Computed values

## C2H8ClN5O (P-1)
r²SCAN+rVV10 results
elastic constant (C24): -0.8 GPa
elastic constant (C25): -1.3 GPa
elastic constant (C26): 1.0 GPa
elastic constant (C34): 0.2 GPa
elastic constant (C35): 3.0 GPa
elastic constant (C36): 1.5 GPa

## monoclinic Cu₃SrRb₂F₁₂ (#12)
r²SCAN results
nearest neighbours (Cu–F): 1.86 Å
nearest neighbours (Sr–F): 2.47 Å
nearest neighbours (Rb–F): 2.74 Å

## monoclinic Ti₂HgI₆ (#12)
r²SCAN+U+rVV10 results
net magnetic moment: 0.22 μB/atom

## monoclinic SrP₂ (#14)
r²SCAN results
elastic constant (C11): 77.6 GPa
elastic constant (C12): 23.6 GPa
elastic constant (C13): 26.7 GPa
elastic constant (C22): 65.6 GPa
elastic constant (C23): 25.0 GPa
elastic constant (C33): 87.6 GPa